At the r2SCAN+U level, trigonal CoRhAsO6 in P-31c, no. 163 (at a temperature of 300 K) shows a lattice thermal conductivity κ_L in the a direction of 18 W/m-K, a lattice thermal conductivity κ_l in the b direction of 18 W/m-K and a LTC along the c-axis of 8.4 W/m-K.

At the r2SCAN meta-GGA level, CdBeSe2 in Pmc21 (at 300 K) shows a lattice thermal conductivity κ_L in the a direction of 9.9 W/m-K, a lattice thermal conductivity κ_l in the b direction of 7.3 W/m-K and a LTC along the c-axis of 7.5 W/m-K.

At the r2SCAN+rVV10 level, monoclinic K3CeY2Se6 in C2/m, no. 12 (at a temperature of 600 K) shows a lattice thermal conductivity κ_L in the a direction of 2.2 W/m-K, a lattice thermal conductivity κ_l in the b direction of 2.0 W/m-K and a LTC along the c-axis of 1.2 W/m-K.

According to r2SCAN meta-GGA, Dy3CuGeS7 in P63 (at 600 K) has a lattice thermal conductivity κ_L in the a direction of 1.0 W/m-K, a lattice thermal conductivity κ_l in the b direction of 1.0 W/m-K and a LTC along the c-axis of 1.1 W/m-K.

At the r2SCAN meta-GGA level, monoclinic ordered Hf0.5Zr0.5O2 in P21/c, no. 14 (at a temperature of 600 K) shows a lattice thermal conductivity κ_L in the a direction of 6.6 W/m-K, a lattice thermal conductivity κ_l in the b direction of 6.0 W/m-K and a LTC along the c-axis of 7.2 W/m-K.

In the lab, ZnO (P63mc) shows a thermal conductivity of 54 W/(m K) (single crystal, along c, 300 K). In the lab, ZnO (wurtzite, P63mc) shows a thermal conductivity of 60 W/(m K) (in the basal plane). At the r2SCAN meta-GGA level, trigonal zinc monoxide (ZnO) in P3m1, no. 156 (at a temperature of 300 K) shows a lattice thermal conductivity κ_L in the a direction of 39 W/m-K, a lattice thermal conductivity κ_l in the b direction of 39 W/m-K and a LTC along the c-axis of 41 W/m-K.

At the r2SCAN+U level, monoclinic manganese(II) metaphosphate (MnP2O6) in C2/c, no. 15 (at a temperature of 300 K) shows a lattice thermal conductivity κ_L in the a direction of 2.7 W/m-K, a lattice thermal conductivity κ_l in the b direction of 2.5 W/m-K and a LTC along the c-axis of 7.6 W/m-K.

According to r2SCAN meta-GGA, hexagonal samarium(III) oxide in P-3m1, no. 164 (at a temperature of 600 K) has a lattice thermal conductivity κ_L in the a direction of 2.9 W/m-K, a lattice thermal conductivity κ_l in the b direction of 2.9 W/m-K and a LTC along the c-axis of 2.7 W/m-K.

According to r2SCAN meta-GGA, tetragonal SrBe2N2 in I4/mcm, no. 140 (at a temperature of 300 K) has a κ_L of 16 W/m-K, a lattice thermal conductivity without isotope scattering of 16 W/m-K, a phonon thermal conductivity κ_ph in grains of size 100 nm of 11 W/m-K, a thermal diffusivity of the lattice of 7.1 mm²/s, a heat capacity at constant volume (C_v) of 2.18 MJ/(m³ K) and a heat-capacity-weighted anharmonic phonon linewidth as a percentage of frequency of 1.2.

According to r2SCAN meta-GGA, In3Al5O12 in Ia-3d (at 300 K) has a κ_L of 3.4 W/m-K, a lattice thermal conductivity without isotope scattering of 3.6 W/m-K, a phonon thermal conductivity κ_ph in grains of size 100 nm of 2.8 W/m-K, a thermal diffusivity of the lattice of 1.2 mm²/s, a heat capacity at constant volume (C_v) of 2.81 MJ/(m³ K) and a heat-capacity-weighted anharmonic phonon linewidth as a percentage of frequency of 3.2.

According to r2SCAN meta-GGA, monoclinic Zn2GeF8 in C2/m, no. 12 (at a temperature of 300 K) has a lattice thermal conductivity κ_L in the a direction of 2.8 W/m-K, a lattice thermal conductivity κ_l in the b direction of 4.0 W/m-K and a LTC along the c-axis of 2.9 W/m-K.

According to r2SCAN meta-GGA, MgF2 in Pbcn (at 600 K) has a lattice thermal conductivity κ_L in the a direction of 5.7 W/m-K, a lattice thermal conductivity κ_l in the b direction of 6.7 W/m-K and a LTC along the c-axis of 8.1 W/m-K.

At the r2SCAN meta-GGA level, wurtzite beryllium selenide in P63mc, no. 186 (at a temperature of 300 K) shows a κ_L of 81 W/m-K, a lattice thermal conductivity without isotope scattering of 190 W/m-K, a phonon thermal conductivity κ_ph in grains of size 100 nm of 32 W/m-K, a thermal diffusivity of the lattice of 42 mm²/s, a heat capacity at constant volume (C_v) of 1.91 MJ/(m³ K) and a heat-capacity-weighted anharmonic phonon linewidth as a percentage of frequency of 0.21.

According to r2SCAN meta-GGA, rhombohedral NaInSe2 in R-3m, no. 166 (at a temperature of 300 K) has a lattice thermal conductivity κ_L in the a direction of 2.3 W/m-K, a lattice thermal conductivity κ_l in the b direction of 2.3 W/m-K and a LTC along the c-axis of 1.1 W/m-K.

At the r2SCAN+rVV10 level, rhombohedral Bi2Ge3Se6 in R3m, no. 160 (at a temperature of 300 K) (remark: metallic, and in good metals electrons carry most of the heat; the lattice part leaves out scattering by electrons, so may be too high) shows a κ_L of 1.6 W/m-K, a lattice thermal conductivity without isotope scattering of 1.6 W/m-K, a phonon thermal conductivity κ_ph in grains of size 100 nm of 1.4 W/m-K, a thermal diffusivity of the lattice of 0.99 mm²/s, a heat capacity at constant volume (C_v) of 1.57 MJ/(m³ K) and a heat-capacity-weighted anharmonic phonon linewidth as a percentage of frequency of 2.8.

At the r2SCAN+rVV10 level, BaCuCrTe3 in P21/m (at 300 K) shows a lattice thermal conductivity κ_L in the a direction of 1.2 W/m-K, a lattice thermal conductivity κ_l in the b direction of 2.8 W/m-K and a LTC along the c-axis of 1.4 W/m-K.